DFT results

compound, symmetry, system, functional, remark, log10 of the vacancy concentration per host atom required to trap 50% of the S at 100 °C, log10 of the vacancy concentration per host atom required to trap 50% of the S at 400 °C, log10 of the vacancy concentration per host atom required to trap 50% of the S at 800 °C
Ta2N, P-31m, S trapped at a vacancy of Ta, r2SCAN+rVV10 on rescaled r2SCAN geometries, "not checked against measurements; the lowest interstitial has a host atom off its site, which may take a high barrier to reach; in the undisturbed crystal it would dissolve less, bind to vacancies more strongly and perhaps move faster", -41.4, -23.3, -14.9
W, Pm-3n, "vacancy-trapped sulfur, energetically most favorable W site", r²SCAN, not checked against measurements, -76.9, -43.0, -27.2
TaN, P-6m2, V_Ta–S complex, r2SCAN+rVV10 on rescaled r2SCAN geometries, "not checked against measurements; the small cell strains the interstitial, raising its energy", -57.7, -32.4, -20.7
Co, P63/mmc, "vacancy-trapped sulfur, spin-polarized, FM order", r2SCAN on rescaled RPBE geometries, not checked against measurements; this functional tends to overestimate metals' moments, -56.2, -31.7, -20.4